The solute Mo on the (111) surface of Ir (space group Fm-3m) (unreconstructed, with the B step (close-packed, with a triangular microfacet), on the vicinal (332) surface with terraces 12.5 Å wide, one Mo per 8.1 Å of step, with Mo in place of a step-edge Ir atom) was studied in PBEsol, where its magnetic moment of Mo equals 0.0 μB.